HSE06 + spin-orbit coupling predicts that conduction electrons in antiperovskite Ca3SnO (Pm-3m) has a S at carrier concentration 1e+18 cm⁻³ and T = 300 K of -312 μV/K, a S at carrier concentration 1e+19 cm⁻³ and T = 300 K of -141 μV/K and a S at carrier concentration 1e+20 cm⁻³ and T = 300 K of -48 μV/K.